Q: What does harmonic transition-state theory on RPBE//rev-vdW-DF2 give for the reaction Pt(CH3)2(CO)2* → Pt(CH3)(CO)2* + CH3* on Si-terminated PtSi(011) (axes b < a < c) precovered with 3.8 CH3 per nm² (1.58 nm² cell) (remark: may be too fast, as any rise to the separated fragments isn't counted; the reactant is unbound in this method, so this means little)?
A: The lg(k_fwd/s⁻¹) at 200 °C is 6.9, the lg(k_fwd/s⁻¹) at 300 °C is 7.8 and the lg(k_fwd/s⁻¹) at 400 °C is 8.5.

Task: estimate the r2SCAN meta-GGA result for an O atom (bonded to 3 In and 1 Ga; 3.96 Å from the defect) at interstitial H (charge +1; as a hydroxyl; nearest metals Zn at 2.3 Å, Ga at 2.4 Å, In at 2.6 Å, Ga at 3.0 Å and In at 3.0 Å) in amorphous InGaZnO_x (In/Ga/Zn molar ratio 3/2/1) (remark: such values missed their lab check; a learned potential made the glass).
Answer: ¹⁷O NMR quadrupolar coupling parameter C_Q 2.63 MHz and ηQ 0.30

Q: What does harmonic transition-state theory on RPBE//rev-vdW-DF2 give for the reaction Rh(acac)(cod)* + O* → Rh(cyclo[CCH2CH2CHCHCH2CH2CH])(acac)* + OH* on Rh(100) (acac: acetylacetonate, cod: 1,5-cyclooctadiene)?
A: The log10 of the forward rate constant in site⁻¹ s⁻¹ at 200 °C and unit coverages is 7.4, the log10 of the forward rate constant in site⁻¹ s⁻¹ at 300 °C and unit coverages is 8.3, the log10 of the forward rate constant in site⁻¹ s⁻¹ at 400 °C and unit coverages is 8.9 and the log10(k_rev/s⁻¹) at 300 °C, per site at unit coverages is 3.8.

Q: What does r2SCAN+rVV10 give for an O atom (in C5H2F6O2; bonded to C, and to Si of the surface; accepting an H bond from O) of reacted hexafluoroacetylacetone (enol) (inserted into a surface Si-Si bond) on dimerized Si(100) (2×1) fully covered by NH2/H pairs, one per dimer, with the NH2 groups in line along one side of the row (coverage 0.85 per nm²) (remark: other products may be lower)?
A: The d(O–C) is 1.42 Å, the adsorbate–surface O–Si bond length is 1.69 Å, the accepted H-bond length (H···acceptor, O donor) is 1.80 Å and the height relative to the topmost heavy atom of the surface before adsorption is -0.3 Å.